DFT results

Mg4MnTe5 [I-4]
functional: HSE06 hybrid DFT
calculated energy band gap: 3.3 eV

CaW2O6 [Cmcm, no. 63], treated as non-magnetic
functional: r²SCANh
calculated energy band gap: 0.0 eV

CuAlGeS4 [I-4, no. 82]
functional: HSE06 hybrid DFT
calculated energy band gap: 2.9 eV

RbGdS4 [P4/nbm]
functional: HSE06 hybrid DFT
calculated energy band gap: 2.1 eV